First-principles data

nickel palladium aluminum phosphide Ni4PdAlP (P4/mmm), (100)-oriented surface, terminated by Ni2Al over Ni2PdP and, on the other side, terminated by Ni2PdP over Ni2Al / r²SCAN / average surface energy: 2.15 J m⁻² / azimuthally averaged mean surface stress (tensile > 0): 1.7 N/m
Ti2Bi2Sr2OF2 (I4/mmm), dilute B on the O site / r²SCAN / enthalpy of dissolution per solute atom at saturation: 1.96 eV / volume change ΔV: 10.3 Å³ per solute atom
purple gold (Al2Au), (111)-oriented surface, terminated by Al over Au / r²SCAN / E_vac − EF: 4.50 eV
(010)-oriented MoTbO4F surface (P2_1/c), terminated by O over O / r²SCAN / surface energy γ: 0.50 J m⁻²
c-In2O3, C on the O site paired with Ga on the In site / r²SCAN (remark: C_O–Ga_In(+6) may not be converged) / trap level Et − Ev (+4/+6): 0.72 eV
barium aluminum oxide BaAl4O7 (Pmn2_1), interstitial O, at the defect's most favorable μ limit / r2SCAN with HSE06 band edges (remark: further charges may be stable) / formation energy in the +1 charge state with the Fermi level at the valence band maximum: 1.58 eV / formation energy in the 0 charge state with the Fermi level at the valence band maximum: 2.54 eV / formation energy in the -1 charge state with the Fermi level at the valence band maximum: 5.06 eV / formation energy in the -2 charge state with the Fermi level at the valence band maximum: 7.77 eV
barium hafnium oxide Ba2HfO4 (I4/mmm), Ba vacancy, at the defect's most favorable μ limit / r2SCAN with HSE06 band edges / formation energy in the +2 charge state with the Fermi level at the valence band maximum: 4.21 eV / formation energy in the -1 charge state with the Fermi level at the valence band maximum: 4.64 eV / formation energy in the -2 charge state with the Fermi level at the valence band maximum: 5.71 eV
(001)-oriented Sc2GeO5 surface (C2/c), terminated by GeO over Sc / r²SCAN / energy of occupied surface states above the valence band maximum: 0.22 eV / bulk CBM minus lowest unoccupied surface-state energy: 0.21 eV / half the trace of the surface stress tensor (tensile positive): 1.7 N/m